Computed values

InAl₂Ga₃Se₅S (space group #8) was studied in r²SCAN-L (remark: doubtful), where its electron effective mass equals 0.43 m0.
Within GAM, NaBi2NbO6 (space group P21/c) is found to have an electron effective mass of 1.02 m0.
Within vdW-DF-C09, Mg₂MnCl₆ (space group #12) (remark: doubtful) is found to have an electron effective mass of 2.39 m0.
ZnCd₃Ta₂N₆ (space group #12) was studied in r2SCAN, where its electron effective mass equals 0.67 m0.
Within r²SCAN+D4, MgZn₅O₆ (space group #12) is found to have an electron effective mass of 0.24 m0.
Cs₂MgFeH₆ (space group #164) was studied in r2SCAN, where its electron effective mass equals 1.02 m0.
ZrSe₂Cl₂ (space group #12) was studied in r²SCAN+D3(BJ), where its electron effective mass equals 0.47 m0.
A 2D form of Ca₂PbI₆ (space group #162) (2 ML) was studied in r²SCAN+D3(BJ), where its electron effective mass equals 0.77 m0.
Within r2SCAN, AuCuSeS₃ (space group #11) is found to have an electron effective mass of 0.82 m0.
Ga₄Te₂SeS (space group #6) was studied in r²SCAN+D3(BJ), where its electron effective mass equals 0.22 m0.
CsClF (space group #139) was studied in vdW-DF2, where its electron effective mass equals 1.96 m0.
Within r2SCAN, K₂PdCdHgCl₈ (space group #8) (remark: doubtful) is found to have an electron effective mass of 2.71 m0.
Within r2SCAN, KMg₂Cd₂As₃ (space group #166) is found to have an electron effective mass of 0.07 m0.
Within HLE17, Mg₂CdHgSe₄ (space group #82) is found to have an electron effective mass of 0.21 m0.
Within EV93, Sc₂InAlN₄ (space group #123) is found to have an electron effective mass of 0.33 m0.
Within optPBE-vdW, Cs₂KRbTe₄Se₂ (space group #8) is found to have an electron effective mass of 0.45 m0.
NaScAs₂O₇ (space group #5) was studied in PBEsol, where its electron effective mass equals 0.53 m0.
Tl₅BiSe₄ (space group #12) was studied in r2SCAN, where its electron effective mass equals 0.22 m0.
Within r²SCAN+SOC, Cs₂CuAuCl₆ (space group #139) is found to have an electron effective mass of 0.33 m0.
Within HSE06, ordered Si₀.₅Ge₀.₅C (space group #31) is found to have an electron effective mass of 0.35 m0.
Mo4S2Te3Se3 (space group Pm) was studied in r²SCAN+rVV10, where its electron effective mass equals 0.64 m0.
CsKNaP (space group P-3m1) was studied in LDA, where its electron effective mass equals 0.17 m0.
Within rev-vdW-DF2, HgHI (space group #1) is found to have an electron effective mass of 0.38 m0.
Within HSE06, Ag2Al2S3O (space group C2) is found to have an electron effective mass of 0.30 m0.